First-principles data

Within DFT (PBE), TiWO5 (Pmn2_1) (+0.75% isotropic strain within the (100) plane) is found to have a mean electron effective mass of 0.78 m_e.